Computed values

InGaZnO4 quenched into the amorphous state at 270 K ps⁻¹, O atom (bonded to 2 Ga and 2 Zn at 1.84 to 2.11 Å), sample 2, generated by quenching, no defect introduced; LAK on r²SCAN geometries (remark: such values missed their lab check; a learned potential made the glass; the sign means little, as η is near 1); C_Q(¹⁷O): -2.38 MHz